Calculated properties

ordered Tl2Se0.5S0.5 in C2/m by HSE06 hybrid DFT => calculated single-layer band gap 1.75 eV
Cd1 Te1, pair made of As incorporated on the Te sublattice and Cl incorporated on the Te sublattice (AsTe–ClTe) by HSE06 hybrid DFT (remark: the host may rearrange around As_Te–Cl_Te(+2)) => ε(+2/0) − E_v 0.07 eV, E_c − ε(+2/0) 1.44 eV
CuBSeS in Cc, F on Se's site, in the growth that favours it most by r2SCAN with HSE06 band edges => ΔE_f(q = +1) with the Fermi energy at the VBM 1.01 eV, ΔE_f(q = 0) with the Fermi energy at the VBM 2.36 eV, ΔE_f(q = -1) with the Fermi energy at the VBM 3.93 eV
Ca1 O3 V1 in R-3c, (10-11) surface, terminated by half a plane of CaO over O by r2SCAN meta-GGA => work function φ 3.6 eV
Cu2MgSnTe4 in I-4, Cu vacancy, site 2c at 0 0.5 0.25 by r2SCAN+rVV10 with HSE06 band edges => acceptor ionization energy (0/−1) 0.05 eV, E_c − ε(0/−1) 0.66 eV
Fe3 N8 Sr8 in C2/m, (100) surface, terminated by half a plane of Sr over N and Sr by r2SCAN meta-GGA => work function φ 2.4 eV
ferroelectric LiTaO3 in R3c, W incorporated on the Ta sublattice (WTa) by DD-RSH-CAM => FWHM at room temperature of the luminescence from hole capture by a centre of charge 0 0.83 eV
Ag2PdO2 in Immm, (001) surface, ending in AgO over Pd, from the bulk band edges by HSE06 hybrid DFT => CBM depth below vacuum 4.3 eV
orthorhombic Si2N2O, migration of the Zn interstitial, neutral by HSE06 hybrid DFT (remark: this method missed its lab check) => migration energy along the [0 0 1] direction 0.48 eV
ordered ZrSe0.5S1.5 in Pmn2_1, (001) surface, terminated by Se over S and, on the other side, terminated by 2 S over 2 Zr by r2SCAN+rVV10 => average surface energy 0.15 J m-2, cleavage energy E_cl 18.3 meV/Å², tensile surface stress averaged over both faces and all in-plane directions 0.0 N/m
sarcopside-type Ni3(PO4)2, (100) surface, terminated by O over NiPO2, from the bulk band edges by HSE06 hybrid DFT => ionization potential (IP) 9.0 eV
Cd2TeSe in P-4m2, Te on Cd's site by HSE06 hybrid DFT (remark: further charges may be stable) => ε(+2/+1) − E_v 0.23 eV, E_c − ε(+2/+1) 1.13 eV, ε(+1/0) − E_v 0.49 eV, donor ionization energy (+1/0) 0.86 eV
pyrite-type FeSe2, I incorporated on the Se sublattice (ISe) by r2SCAN with HSE06 band edges => ε(+1/0) − E_v 1.57 eV, donor ionization energy (+1/0) 0.01 eV
Ba5 O9 Pt2 in P321, Ba-site vacancy (VBa), Wyckoff site 1a, x = 0, y = 0, z = 0 by r2SCAN with HSE06 band edges (remark: further charges may be stable) => ε(−1/−2) − E_v 0.96 eV, E_c − ε(−1/−2) 2.71 eV
α-quartz GeO2, migration of the Ni interstitial, +1 charge state, unpaired electrons: 1 by RPA+ on HSE06's orbitals (remark: this method missed its lab check) => migration energy along the [0 0 1] direction 0.24 eV
rhombohedral LaGaO3 in R-3c, Mg on Ga's site, in the growth that favours it most by r2SCAN with HSE06 band edges => ΔE_f(q = +1) with the Fermi energy at the VBM 1.05 eV, ΔE_f(q = 0) with the Fermi energy at the VBM 1.45 eV, ΔE_f(q = -1) with the Fermi energy at the VBM 2.07 eV